{"formula": "La2Si2O7 in non-crystalline form", "case": "reaction La-O + CH3OH → La-OCH3 + H-O of one molecule with one La-O bond, saddle-point configuration, typical La–O bond 2.64 Å, attacked La with 8 O, leaving O bonded to 1 Si and 3 La, angles to the bond 94°, 98° and 113°", "xc": "r2SCAN+rVV10", "remark": "a learned potential made the glass; other bonds change too", "Bader charge of the attacked La [e]": 2.23, "Bader charge of the leaving O [e]": -1.46, "Bader charge of the molecule's O [e]": -1.26, "Bader charge of the transferred H [e]": 0.63}